Computed values

When HoRuB2 (Pnma) is calculated with DFT (r2SCAN) (remark: 4f levels left out), the calculated bandgap is 0.00 eV.

We ran r²SCAN+rVV10 on Rb3AlP2 (Ibam) and found that its calculated bandgap is 0.88 eV.

We ran hybrid DFT (HSE06) on HeZn6O6 (Pm-3) and found that its calculated bandgap is 3.06 eV.

We ran DFT (r2SCAN) on Sr2(Cl2)(SeO4)2 (C2/m) and found that its calculated bandgap is 2.71 eV.

When Cs3Ce2AcTe6 (C2/m) is calculated with hybrid DFT (HSE06), the calculated bandgap is 2.33 eV.

When LiC5H3O4N2·H2O (P1) is calculated with hybrid DFT (HSE06), the calculated bandgap is 4.12 eV.

When LaNiSn3 (I4mm) is calculated with DFT (r2SCAN), the calculated bandgap is 0.00 eV.

When C10H8BCl2N2 (P-1) is calculated with r²SCAN+rVV10, the calculated bandgap is 0.13 eV.

We ran r²SCAN+U on NiCmO3 (Pnma) and found that its calculated bandgap is 0.00 eV.

When Eu2I3Br (P3m1) is calculated with hybrid DFT (HSE06), the calculated bandgap is 2.95 eV.

When Na2PbRhF8 (P2/m) is calculated with hybrid DFT (HSE06), the calculated bandgap is 1.57 eV.

We ran DFT (r2SCAN) on MnNiSi2 (P21) and found that its calculated bandgap is 0.00 eV.